Calculated properties

- α-alumina, P_{Al}, charge state -2, off-center P, free-carrier scattering neglected, defect concentration 1×10²⁰ cm⁻³: PBEsol (partly with r2SCAN force constants) + T-matrix and Boltzmann transport (remark: the same calculation in r2SCAN missed its lab check on dopants that give free carriers) mean phonon-defect scattering rate τ⁻¹ at 2 THz from the mass perturbation VM alone 0.0018 ns⁻¹, mean phonon-defect scattering rate τ⁻¹ at 3 THz from the mass perturbation VM alone 0.010 ns⁻¹, mean phonon-defect scattering rate τ⁻¹ at 4 THz from the mass perturbation VM alone 0.037 ns⁻¹, mean phonon-defect scattering rate τ⁻¹ at 6 THz from the mass perturbation VM alone 0.35 ns⁻¹, mean phonon-defect scattering rate τ⁻¹ at 8 THz from the mass perturbation VM alone 2.0 ns⁻¹, mean phonon-defect scattering rate τ⁻¹ at 12 THz from the mass perturbation VM alone 2.6 ns⁻¹
- 4H-SiC(0001), with one H on each top Si atom, after adsorbing 1.0 HCl per nm², 0.98 nm² slab cell: HSE06//r2SCAN+rVV10 (remark: a rebuilt layer, which a real surface needn't reach; on the hexagonally stacked one of this polytype's two terraces; r2SCAN+rVV10 missed its lab check on level shifts) ΔV_vac relative to the unmodified surface, referenced to the bulk-like potential in the slab interior 0.10 eV
- wurtzite GaN with Li on 4.17% of the cation sites and P on 4.17% of the cation sites, stress-free, one quasi-random Ga44Li2P2N48 cell, single domain: LDA (remark: the same calculation in r2SCAN+rVV10 missed its lab check) piezoelectric strain coefficient d33 2.8 pm/V, piezoelectric strain coefficient d31 -1.5 pm/V, piezoelectric strain coefficient d15 -3.4 pm/V, film piezoelectric modulus d33,f under substrate clamping, along c 2.06 pm/V
- gas-phase reaction Al(CH3CH(CH2)CH3)2(acac) → Al(CH3CH(CH2)CH3)(acac)(CH3) + CH3CHCH2, acac: acetylacetonate: PBE0-D3(BJ) (remark: the same calculation in ωB97M-V missed its lab check on main-group barriers) activation enthalpy at 298 K (one step) 238.5 kJ mol⁻¹, single-step activation entropy at 298 K and 1 bar 4 J/(mol K)